Compound, Case, Theory, Remark, log10 of the backward rate constant in site⁻¹ s⁻¹ at 300 °C and unit coverages
the reaction Si2H6* → SiH3SiH2* + H* on Ir(211) precovered with 1.6 hfac per nm², "1.82 nm² cell, hfac: hexafluoroacetylacetonate", harmonic transition-state theory on rev-vdW-DF2, this method missed its lab check on clean surfaces' barriers; a bond is so stretched that an adsorbate may be little more than its pieces, -13.4